Computed values

formula	method	shortest adsorbate-to-substrate C–Rh bond distance [Å]	r_max(C–C), adsorbate-internal bonds [Å]
CHCHCCHCHCHCCH adsorbed on Rh(100)	rev-vdW-DF2	2.00	1.46